crystal & space group & system & functional & remark & result \\
\hline
indium aluminum arsenide InAl2As3 & Cmc21 & neutral As vacancy (V_As) (next to 3 Al and 1 In), 36-atom host supercell & hybrid DFT (HSE06) & doubtful: a hybrid seldom loses a moment, so this one has probably kept a false state from its start & calculated widest gap near the Fermi level 1.212 eV; calculated gap between filled and empty levels 0.000 eV; net spin moment of the cell 0.000 μB; largest spin moment on one atom 0.000 μB \\
Be3Zn4Te7 & R3m & neutral Te vacancy (site 5 of 7), 42-atom cell & DFT (r2SCAN) & - & mean outward shift of the defect site's first shell of neighbours 0.040 Å; largest shift of a host atom 1.371 Å \\
FePt3Ni8 & P2/m & neutral Ni vacancy (site 1 of 5), 24-atom cell, from the pure elements & DFT (r2SCAN) & - & formation energy 1.49 eV \\
potassium strontium bismuth oxide KSr2BiO5 & Immm & - & DFT-PBEsol & - & volume 16.8 Å³/atom \\
Y15LuAs2P6Te8 & Cm & - & HSE12 & - & density of states within about 0.4 eV of the Fermi level 0.288 states/eV per atom \\
tantalum tungsten molybdenum phosphide TaWMo4P6 & P1 & neutral P antisite on the Mo site (P_Mo) (site 3 of 4), 36-atom host supercell & DFT (r2SCAN) & - & mean outward shift of the defect site's first shell of neighbours 0.022 Å; largest shift of a host atom 0.082 Å \\
cobalt iridium fluoride CoIrF6 & R-3 & Fe substituting for Co (Fe_Co), substitution level 1/4 & DFT (r2SCAN) & - & substitution energy -1.36 eV \\
Cr-Pd compound Cr3Pd2 & - & (110) surface slab, t ≈ 8 Å, outermost Cr atoms replaced with Fe & DFT (r2SCAN) & doubtful & density of states within about 0.2 eV of the Fermi level 0.813 states/eV per atom; spin polarisation near the Fermi level 33.58 %; largest spin moment on one atom 3.574 μB \\
Au-Ga-Sn compound Au2GaSn2 & Cmc21 & Cd substituting for Ga (Cd_Ga), substitution level 1/6 & r2SCAN+D3(BJ) & - & density of states within about 0.4 eV of the Fermi level 0.296 states/eV per atom \\
calcium iridium palladium germanide Ca2Ir3PdGe4 & P-4m2 & neutral Pd antisite on the Ca site (Pd_Ca), pure-element reservoirs, 30-atom supercell & r2SCAN+SOC & doubtful: it includes the strain energy of another functional's geometry & formation energy 2.53 eV \\
zirconium titanium selenide Zr3TiSe8 & R-3m & - & rVV10 & without LO-TO splitting & highest zone-center phonon frequency 252 cm-1 \\
Pd-Au-In compound PdAuIn2 & P4/mmm & - & BEEF-vdW & - & density of states within about 0.2 eV of the Fermi level 0.261 states/eV per atom; mean Fermi velocity 9.705 10⁵ m/s \\
Zr-Ir-Co compound ZrIrCo4 & F-43m & Rh substituting for Co (Rh_Co), substitution level 1/16 & MACE-MPA-0 (machine-learned potential) & - & substitution energy 0.16 eV \\
α-La2W2O9 & - & Cd substituting for La (Cd_La) (site 2 of 2), substitution level 1/4 & DFT-PBEsol & - & calculated widest gap near the Fermi level 2.449 eV; calculated gap between filled and empty levels 0.310 eV \\
YSc3Si6Ge6 & Cm & - & PET-OMat-S (machine-learned potential) & - & formation energy -0.35 eV/atom \\
CaMg4Pd2 & P42/mnm & (001) surface, 4.4 Å film & DFT (r2SCAN) & - & mean distance to the nearest neighbour 2.623 Å; distance between the film's outermost nuclei 2.488 Å; shortest distance between two atoms 2.558 Å \\